With PBEsol + Landauer transport, we obtain for interstitial C at the asymmetric 52.2° grain boundary (3 -4 0)/(2 -11 10) (Σ75) in bcc Mo (site ranked 133 of 140 from the most stable by a learned potential, 0.67 solute atoms per nm²) (remark: the same calculation in r2SCAN missed its lab check on pure metals' clean boundaries) a solute contribution to the specific grain boundary resistance of 0.022 fΩ m², a specific resistance of 0.928 fΩ m², a mean reflection coefficient for electrons arriving from the (3 -4 0) grain of 53.4 %, a mean reflection coefficient for electrons arriving from the (2 -11 10) grain of 52.7 % and a Landauer conductance per unit area of 0.5713 ×10¹⁵ S/m².
Calculations on oxygen at an asymmetric Σ75 (3 -4 0)/(2 -11 10) grain boundary with a misorientation of 52.2° in CsCl-type NiAl (lowest arrangement found, 3.25 solute atoms per nm²) with LAK + Landauer transport (remark: the same calculation in r2SCAN missed its lab check on pure metals' clean boundaries; includes any change in the boundary's own structure; a lower structure may exist; may depend on the cell's size; may not be converged) yield a solute contribution to the specific grain boundary resistance of 0.299 fΩ m².
Calculations on Mo guest atoms at the symmetric (10-12)[1-210] tilt boundary of hcp Ru (substituting for Ru, 2.92 solute atoms per nm²) with PBEsol + Landauer transport (remark: the same calculation in r2SCAN missed its lab check on pure metals' clean boundaries; may not be converged) yield a solute contribution to the specific grain boundary resistance of -0.007 fΩ m², a specific resistance of 0.537 fΩ m², a mean electron reflectivity of 48.2 % and a Landauer conductance per unit area of 0.8966 ×10¹⁵ S/m².
With LAK + Landauer transport, we obtain for substitutional Zn on the Ru site at the Σ5(310)[001] symmetric tilt grain boundary of CsCl-type RuAl (3.55 solute atoms per nm²) (remark: the same calculation in r2SCAN missed its lab check on pure metals' clean boundaries; may not be converged) a solute contribution to the specific grain boundary resistance of -0.21 fΩ m², a specific resistance of 2.36 fΩ m², a mean electron reflectivity of 75.5 % and a Landauer conductance per unit area of 0.3194 ×10¹⁵ S/m².